Simulation summary

Ir-site Pd in amorphous Ir45Ta55, average over sites | DFT-r2SCAN (remark: this method missed its lab check; a learned potential made the glass; only 2 sites gave a value; sites were chosen for an easy hop of the host's atom) | ΔQ relative to Ir self-diffusion (ΔE_m − E_b, vacancy mechanism, E_b > 0 for attraction): -0.20 eV